First-principles data

r2SCAN meta-GGA gives KHBr2 (R-3m, #166) a hole effective mass (harmonic mean over directions) of 1.522 m_0.
r2SCAN meta-GGA predicts that MgAg2SiS4 (I-4, #82) has a hole effective mass (harmonic mean over directions) of 1.113 m_0, a Voigt–Reuss–Hill shear modulus of 16.86 GPa, a VRH Young's modulus of 46.47 GPa, a stiffness matrix element C11 of 80.29 GPa and a stiffness matrix element C12 of 55.48 GPa.
DFT (PBEsol) predicts that Lu2BiPO8 (C2) (remark: doubtful) has a hole effective mass (harmonic mean over directions) of 3.990 m_0.
DFT (PBEsol) gives LaGe2TaO8 (I-4, #82) a hole effective mass (harmonic mean over directions) of 1.361 m_0, a Voigt–Reuss–Hill shear modulus of 64.24 GPa, a VRH Young's modulus of 173.6 GPa, a stiffness matrix element C11 of 327.9 GPa and a stiffness matrix element C12 of 168.5 GPa.
DFT (PBEsol) predicts that zinc molybdate (ZnMoO4) (I41/a, #88) has a hole effective mass (harmonic mean over directions) of 3.132 m_0.
TASK predicts that Mg5Se4Te (R3m, #160) has a hole effective mass (harmonic mean over directions) of 0.588 m_0.
r2SCAN meta-GGA gives Pb6S3Se2Te (P3m1, #156) a hole effective mass (harmonic mean over directions) of 0.517 m_0.
DFT-LDA predicts that ScAlPAs (Cm) has a hole effective mass (harmonic mean over directions) of 1.242 m_0.
DFT (PBEsol) gives Ba2YAsO6 (Fm-3m, #225) (remark: doubtful) a hole effective mass (harmonic mean over directions) of 1.357 m_0.
r2SCAN meta-GGA gives InAl3As2Sb2 (Cm, #8) a hole effective mass (harmonic mean over directions) of 0.222 m_0.
r2SCAN+rVV10 predicts that CdTiTeO6 (P312) (remark: doubtful) has a hole effective mass (harmonic mean over directions) of 1.838 m_0.
r2SCAN+D4 predicts that KRbCdZn2Se4 (Cm, #8) (remark: doubtful) has a hole effective mass (harmonic mean over directions) of 0.767 m_0.